DFT results

Formula; System; Functional; Remark; Lower limit of log10 of the uptake rate on TiN(100) over that on Si₃N₄ at 350 °C; Upper end of the estimated range of log10 of the TiN(100)-to-Si₃N₄ uptake rate ratio at 350 °C
bare TiN(100) versus amorphous Si3N4 with 4.3 NH2 and 4.3 NH per nm²; "initial uptake of RuO4 after the inhibitor N,N-dimethylaniline (100 Pa; a layer with a one-molecule gap in each cell wherever it stays), precursor at 10 Pa"; transition-state theory on optB88-vdW//r2SCAN+rVV10 (no better than guessing on published processes); "r2SCAN+rVV10 missed its lab check on sticking probabilities; first steps on ideal surfaces, not a film's selectivity; one patch of a glass that a learned potential made; the limits are for a further step that takes 1 s or no time; the slab has a lower form; this approach missed its lab check on selectivity"; 6.7; 8.4